DFT results

Task: estimate the MACE-MPA-0 (machine-learned potential) result for monoclinic Ag5Pt7 in C2/m, monoclinic.
Answer: wavenumber of the lowest-lying optical phonon at the Brillouin zone centre (negative if imaginary) 61.52 cm⁻¹

Q: What does MACE-MPA-0 (machine-learned potential) give for rhombohedral Cr2Ti2CN3 in R-3m, rhombohedral?
A: The wavenumber of the lowest-lying optical phonon at the Brillouin zone centre (negative if imaginary) is 126.2 cm⁻¹.

Q: What does GGA-PBEsol give for Pt2NiAl4 in R-3m?
A: The wavenumber of the lowest-lying optical phonon at the Brillouin zone centre (negative if imaginary) is 61.08 cm⁻¹.

Q: What does GGA-PBEsol give for tetragonal Co5Fe4 in I4/mmm, tetragonal?
A: The wavenumber of the lowest-lying optical phonon at the Brillouin zone centre (negative if imaginary) is 104.0 cm⁻¹.

Task: estimate the r²SCAN result for tetragonal NiPt3Fe4 in P4/mmm, tetragonal.
Answer: wavenumber of the lowest-lying optical phonon at the Brillouin zone centre (negative if imaginary) 51.60 cm⁻¹

Q: What does MACE-MPA-0 (machine-learned potential) give for AgCu5 in P4/mmm?
A: The wavenumber of the lowest-lying optical phonon at the Brillouin zone centre (negative if imaginary) is 75.02 cm⁻¹.

Q: What does GGA-PBEsol give for tetragonal VNb4Ge3 in I4/mcm, tetragonal?
A: The wavenumber of the lowest-lying optical phonon at the Brillouin zone centre (negative if imaginary) is 90.12 cm⁻¹.

Q: What does PET-OMat-S (machine-learned potential) give for K3In2Br5 in I4/mmm?
A: The wavenumber of the lowest-lying optical phonon at the Brillouin zone centre (negative if imaginary) is 17.30 cm⁻¹.

Q: What does PET-MAD-S 1.6+D3(BJ) (machine-learned potential) give for monoclinic ordered Sn0.5Ge0.5Bi2Se4 in Cm, monoclinic?
A: The wavenumber of the lowest-lying optical phonon at the Brillouin zone centre (negative if imaginary) is 34.07 cm⁻¹.

Q: What does PET-OMAD-S (machine-learned potential) give for Hf5TaC6 in C2/m?
A: The wavenumber of the lowest-lying optical phonon at the Brillouin zone centre (negative if imaginary) is 128.0 cm⁻¹.

Task: estimate the rVV10 result for rhombohedral Bi2PbS4 in R-3m, rhombohedral.
Answer: wavenumber of the lowest-lying optical phonon at the Brillouin zone centre (negative if imaginary) 30.66 cm⁻¹

Q: What does EAM (force field) give for tetragonal Cu2AgPt in I4/mmm, tetragonal (remark: doubtful: it relaxed to a cell whose proportions differ from the given one's by over 8%)?
A: The wavenumber of the lowest-lying optical phonon at the Brillouin zone centre (negative if imaginary) is 109.2 cm⁻¹.